First-principles data

## amorphous In-Ga-Zn-O (In:Ga:Zn = 2:1:3), Zn atom (bonded to 4 O; 3.55 Å from the defect) at interstitial H (charge -1; as a hydroxyl; nearest metals Zn at 2.5 Å, In at 2.7 Å, Zn at 2.7 Å, Zn at 2.8 Å and In at 3.1 Å)
r2SCAN results
remark: not checked against measurements; a learned potential made the glass; metals trap two of the electrons, and in HSE06 such forms are almost never as stable as charge +1; includes a lasting rearrangement of the glass; without the cell's charged background, about 0.2 eV higher per unit of positive charge; with the core hole its sign may differ
initial-state Zn 1s core-level binding energy shift relative to the Zn average in the defect-free film: 0.21 eV
initial-state ΔBE(Zn 1s) vs. the same atom without the defect: -0.01 eV

## Mo (Im-3m), periodically ordered alloy containing 1 Re_Mo per 16 Mo lattice sites, neutral Mo15Re supercell, space group Pm-3m, uniaxial tension along [100], transverse stresses relaxed
r2SCAN results
transverse strain along [010] at 13.8% tensile strain: -3.8 %
transverse strain along [010] at 15% tensile strain: -4.4 %